First-principles data

We ran r2SCAN+rVV10 on Ta2VSe2S4 (No. 160) and found that its plasma frequency is 1.82 eV, its rms Fermi velocity is 2.59 ×10⁵ m/s, its resistivity times mean free path is 44.7 ×10⁻¹⁶ Ω m², its lowest plasma frequency is 0.29 eV, its highest plasma frequency is 2.22 eV and its resistivity times mean free path along best axis is 30.3 ×10⁻¹⁶ Ω m².

We ran r2SCAN+rVV10 on La4Bi2O (No. 139) and found that its plasma frequency is 2.73 eV, its rms Fermi velocity is 3.73 ×10⁵ m/s, its resistivity times mean free path is 26.7 ×10⁻¹⁶ Ω m², its lowest plasma frequency is 2.01 eV, its highest plasma frequency is 3.03 eV and its resistivity times mean free path along best axis is 23.3 ×10⁻¹⁶ Ω m².